PET-MAD-S 1.6 (machine-learned potential) predicts that Hg4Se3Te (R3m) (+2.4% biaxial strain in the (11-20) plane) has an energy relative to the unstrained structure of 7.436 meV per atom and a direction-averaged in-plane stress σip (positive for tension) of 1.566 GPa.

BLYP+D3(BJ) gives tetragonal CsNa2NbO4 (I-42m, No. 121) (-3% biaxial strain parallel to (001)) an energy relative to the unstrained structure of 10.15 meV per atom and a direction-averaged in-plane stress σip (positive for tension) of -3.088 GPa.

r²SCAN+rVV10 gives rhombohedral CaO6PbSrZr (R3, No. 146) (+0.8% uniaxial deformation along [1-100]) an energy relative to the unstrained structure of 0.511 meV per atom and a tension-positive uniaxial stress of 1.479 GPa.

r²SCAN+D3(BJ) gives cinnabar (HgS) (P3221) (+0.75% uniaxial strain along [0001]) an energy relative to the unstrained structure of 0.154 meV per atom and a tension-positive uniaxial stress of 0.300 GPa.

optB88-vdW gives trigonal AuInNiSn (P3m1, No. 156) (+1.5% biaxial strain parallel to (11-20)) (remark: doubtful) an energy relative to the unstrained structure of 2.945 meV per atom.

rVV10 predicts that monoclinic S4Se2Sn2Zr (Cm, No. 8) (+0.75% biaxial strain parallel to (010)) has an energy relative to the unstrained structure of 0.583 meV per atom and a direction-averaged in-plane stress σip (positive for tension) of 0.497 GPa.

rev-vdW-DF2 gives monoclinic GaInSSe (Cm, No. 8) (-1.5% biaxial strain parallel to (001)) an energy relative to the unstrained structure of 2.178 meV per atom and a direction-averaged in-plane stress σip (positive for tension) of -1.018 GPa.

GGA-PBEsol gives Zn2SnGeN4 (I-4) (+1% uniaxial strain along [001]) an energy relative to the unstrained structure of 0.500 meV per atom and a tension-positive uniaxial stress of 1.320 GPa.

r²SCAN+D3(BJ) predicts that NaCl-type SeSr (-1.2% biaxial strain parallel to (001)) has an energy relative to the unstrained structure of 4.246 meV per atom and a direction-averaged in-plane stress σip (positive for tension) of -1.605 GPa.

DFT-LDA gives monoclinic Br2O2Sr2Zn (C2/m, No. 12) (-1% biaxial strain parallel to (100)) an energy relative to the unstrained structure of 1.066 meV per atom and a direction-averaged in-plane stress σip (positive for tension) of -0.864 GPa.

GGA-PBEsol gives hexagonal perovskite Ba5O15Ta4 (-0.8% uniaxial deformation along [1-100]) an energy relative to the unstrained structure of 0.583 meV per atom and a tension-positive uniaxial stress of -1.660 GPa.

MACE-MPA-0 (machine-learned potential) predicts that chalcopyrite AgInTe2 (-2.4% biaxial strain parallel to (100)) has an energy relative to the unstrained structure of 4.021 meV per atom and a direction-averaged in-plane stress σip (positive for tension) of -0.779 GPa.

r²SCAN predicts that triclinic Cu2S3SeSnZn (P1, No. 1) (+1% uniaxial deformation along [010]) has an energy relative to the unstrained structure of 0.337 meV per atom and a tension-positive uniaxial stress of 0.525 GPa.

MEAM (force field) predicts that MoPd4 (I4/m) (+3% biaxial strain in the (001) plane) has an energy relative to the unstrained structure of 11.71 meV per atom and a direction-averaged in-plane stress σip (positive for tension) of 3.872 GPa.

MACE-MPA-0 (machine-learned potential) predicts that D019 GeMn3 (-0.75% uniaxial deformation along [0001]) has an energy relative to the unstrained structure of 0.468 meV per atom and a tension-positive uniaxial stress of -1.707 GPa.

r²SCAN predicts that rock-salt CdO (-2.4% uniaxial deformation along [001]) has an energy relative to the unstrained structure of 3.687 meV per atom, a tension-positive uniaxial stress of -3.882 GPa and a density of states within about 0.2 eV of the Fermi energy of 0.041 states/eV per atom.